| Formula | Space group | Case | Method | Remark | Highest-frequency Γ mode without LO–TO splitting [cm^-1] |
|---|---|---|---|---|---|
| B2 CoFe | Pm-3m | - | EAM (force field) | without LO-TO splitting | 289 |
| trigonal tricalcium diphosphide | #164 | uniaxial strain ∥ [11-20]: +1% | DFT-PBEsol | without LO-TO splitting | 272 |
| trigonal ordered MgSe0.75Te0.25 | #156 | uniaxial strain ∥ [1-100]: +1.6% | DFT-PBEsol | without LO-TO splitting | 314 |
| tetragonal Pt5InAs | #123 | in the Pt5InSi lattice | PET-OMat-S (machine-learned potential) | without LO-TO splitting | 247 |
| orthorhombic LiZrNbAg | #25 | - | DFT-PBE | without LO-TO splitting | 432 |
| PtNiAl4 | I422 | - | MACE-MPA-0 (machine-learned potential) | without LO-TO splitting | 315 |
| orthorhombic HfNb4N5 | #71 | - | PET-MAD-S 1.6 (machine-learned potential) | without LO-TO splitting | 598 |
| β-lithium aluminide | #227 | under biaxial strain of -1.5% in the (001) plane | DFT-PBEsol | without LO-TO splitting | 378 |